crystal, space group, theory, formation enthalpy [eV atom⁻¹], observed
AlH3, "R-3c, no. 167", "PET-OMat (a learned potential that was trained on PBE), at its own relaxed structure and not DFT's", 0.00, "formation enthalpy -2.75 kcal/mol (hexagonal, 298 K)"
Pb5Ge3O11, P3, MS2, -1.43, -